Computed values

L12 MnPd₃ [Pm3̄m] by r²SCAN => crystallographic density Dx 10.44 g/cc, decomposition energy ΔEd (compound minus competing phases) -1 meV atom⁻¹, atomization energy per atom 4.24 eV per atom, density of states at the Fermi level 0.79 per eV per atom
BaCu₂O₂ [I4₁/amd] by GGA-PBEsol => crystallographic density Dx 6.14 g/cc, decomposition energy ΔEd (compound minus competing phases) 4 meV atom⁻¹
Bi₃TaO₇ [C222₁] by r²SCAN => crystallographic density Dx 9.33 g/cc, decomposition energy ΔEd (compound minus competing phases) 20 meV atom⁻¹, atomization energy per atom 5.05 eV per atom [observed: Bi3TaO7 (phase not stated): density 9.327 g/cm³ (from XRD lattice parameters)]
TaTeS [P3̄m1] by r2SCAN+D4 => crystallographic density Dx 7.93 g/cc, decomposition energy ΔEd (compound minus competing phases) 106 meV atom⁻¹, density of states at the Fermi level 0.71 per eV per atom
Pd5Pt3 [R-3m] by r²SCAN => crystallographic density Dx 15.41 g/cc, decomposition energy ΔEd (compound minus competing phases) -2 meV atom⁻¹, atomization energy per atom 4.73 eV per atom, density of states at the Fermi level 1.69 per eV per atom
tungsten tetraboride [P6₃/mmc] by r²SCAN => crystallographic density Dx 8.24 g/cc, decomposition energy ΔEd (compound minus competing phases) 437 meV atom⁻¹, atomization energy per atom 6.36 eV per atom, density of states at the Fermi level 0.39 per eV per atom
K₂Cu₄S₃ [C2/m] by r²SCAN => crystallographic density Dx 4.21 g/cc, decomposition energy ΔEd (compound minus competing phases) 36 meV atom⁻¹, atomization energy per atom 3.57 eV per atom
Ag₂MgSiSe₄ [Pmn2₁] by r2SCAN+rVV10 => crystallographic density Dx 4.91 g/cc, decomposition energy ΔEd (compound minus competing phases) 37 meV atom⁻¹, atomization energy per atom 3.56 eV per atom
Hf₂Zr₆Pd₃Ag [P4/mmm] by r²SCAN => crystallographic density Dx 9.14 g/cc, decomposition energy ΔEd (compound minus competing phases) -2 meV atom⁻¹, atomization energy per atom 5.57 eV per atom, density of states at the Fermi level 0.58 per eV per atom
VOs [Pm3̄m] by r²SCAN => crystallographic density Dx 14.69 g/cc, atomization energy per atom 6.72 eV per atom, density of states at the Fermi level 0.762 per eV per atom
MgNi [Pm-3m] by r²SCAN => crystallographic density Dx 5.02 g/cc, decomposition energy ΔEd (compound minus competing phases) 56 meV atom⁻¹, atomization energy per atom 3.27 eV per atom, density of states at the Fermi level 0.31 per eV per atom
Ba₃Ag₁₁ [Immm] by r²SCAN => crystallographic density Dx 7.80 g/cc, decomposition energy ΔEd (compound minus competing phases) 21 meV atom⁻¹, atomization energy per atom 2.87 eV per atom, density of states at the Fermi level 0.31 per eV per atom
CaBiO₂Cl [P2₁/m] by r²SCAN => crystallographic density Dx 5.31 g/cc, decomposition energy ΔEd (compound minus competing phases) -62 meV atom⁻¹, atomization energy per atom 4.49 eV per atom
TaNb₃C₄ [Cmmm] by r²SCAN => crystallographic density Dx 9.39 g/cc, decomposition energy ΔEd (compound minus competing phases) 13 meV atom⁻¹, atomization energy per atom 7.87 eV per atom, density of states at the Fermi level 0.33 per eV per atom
Ag₂₄IrP₇Te₃₂ [P1] by r2SCAN+rVV10 => crystallographic density Dx 6.38 g/cc, decomposition energy ΔEd (compound minus competing phases) 132 meV atom⁻¹, atomization energy per atom 2.91 eV per atom
NbPd₆Au₅ [Cmmm] by r²SCAN => crystallographic density Dx 14.76 g/cc, decomposition energy ΔEd (compound minus competing phases) -6 meV atom⁻¹, atomization energy per atom 4.25 eV per atom, density of states at the Fermi level 0.31 per eV per atom
Zr₃SiO₈ [I4̄2m] by r²SCAN => crystallographic density Dx 5.53 g/cc, decomposition energy ΔEd (compound minus competing phases) 47 meV atom⁻¹, atomization energy per atom 7.24 eV per atom
PdHg [P2₁3] by r²SCAN => crystallographic density Dx 14.08 g/cc, decomposition energy ΔEd (compound minus competing phases) 74 meV atom⁻¹, atomization energy per atom 2.43 eV per atom, density of states at the Fermi level 0.41 per eV per atom [observed: PdHg (potarite, P4/mmm): density 15.09 g/cm³ (calculated from cell, X-ray)]
Tb₂PdAl₄Ge₂ [I4/mmm] by r²SCAN => crystallographic density Dx 6.50 g/cc, decomposition energy ΔEd (compound minus competing phases) 1 meV atom⁻¹, density of states at the Fermi level 0.31 per eV per atom
Sr4CoTaO8 [Cmmm] by r2SCAN+U => crystallographic density Dx 6.34 g/cc, decomposition energy ΔEd (compound minus competing phases) -26 meV atom⁻¹
Ba₂MnB₆O₁₂ [R3̄] by r²SCAN => crystallographic density Dx 3.95 g/cc, decomposition energy ΔEd (compound minus competing phases) 0 meV atom⁻¹, atomization energy per atom 6.50 eV per atom
Ir₃₁Cu [Pm3̄m], spin-paired calculation by r²SCAN => crystallographic density Dx 22.10 g/cc, atomization energy per atom 7.01 eV per atom, density of states at the Fermi level 0.749 per eV per atom
CeMg₂Rh₃ [P3̄m1] by r²SCAN => crystallographic density Dx 8.20 g/cc, decomposition energy ΔEd (compound minus competing phases) -7 meV atom⁻¹, atomization energy per atom 4.62 eV per atom, density of states at the Fermi level 0.34 per eV per atom
rock-salt tantalum carbide by GGA-PBEsol => crystallographic density Dx 14.65 g/cc, decomposition energy ΔEd (compound minus competing phases) -21 meV atom⁻¹, density of states at the Fermi level 0.31 per eV per atom [observed: density 14.33 g/cm³]
ScFe15Pt40 [P1] by r²SCAN => crystallographic density Dx 17.45 g/cc, decomposition energy ΔEd (compound minus competing phases) 82 meV atom⁻¹, atomization energy per atom 5.66 eV per atom, density of states at the Fermi level 0.67 per eV per atom
KCu₉Si₄ [I4/mcm] by r²SCAN => crystallographic density Dx 6.34 g/cc, decomposition energy ΔEd (compound minus competing phases) -11 meV atom⁻¹, atomization energy per atom 3.99 eV per atom, density of states at the Fermi level 0.16 per eV per atom
Ti8Nb2Os [C2/m] by r²SCAN => crystallographic density Dx 6.79 g/cc, decomposition energy ΔEd (compound minus competing phases) 30 meV atom⁻¹, atomization energy per atom 5.44 eV per atom, density of states at the Fermi level 1.09 per eV per atom
Sc₃S₄ [C2/m] by r²SCAN => crystallographic density Dx 3.10 g/cc, decomposition energy ΔEd (compound minus competing phases) -12 meV atom⁻¹, atomization energy per atom 5.62 eV per atom, density of states at the Fermi level 0.30 per eV per atom
Cu₇S₄ [Pnma] by r²SCAN => crystallographic density Dx 5.70 g/cc, decomposition energy ΔEd (compound minus competing phases) 6 meV atom⁻¹, atomization energy per atom 3.79 eV per atom, density of states at the Fermi level 0.39 per eV per atom [observed: density 5.68 g/cm³ (anilite, X-ray density)]
perovskite CaMoO₃ by GGA-PBEsol => crystallographic density Dx 5.28 g/cc, decomposition energy ΔEd (compound minus competing phases) 48 meV atom⁻¹, density of states at the Fermi level 0.50 per eV per atom [observed: density 5.171 g/cm³ (perovskite type, X-ray cell volume)]
BaHo2O4 [Pnma] by r²SCAN => crystallographic density Dx 8.23 g/cc, decomposition energy ΔEd (compound minus competing phases) -21 meV atom⁻¹
Zr₃AlC₂ MAX phase by r²SCAN => crystallographic density Dx 5.62 g/cc, decomposition energy ΔEd (compound minus competing phases) 20 meV atom⁻¹, atomization energy per atom 6.83 eV per atom, density of states at the Fermi level 0.26 per eV per atom [observed: density 5.77 g/cm³ (theoretical density from lattice parameters)]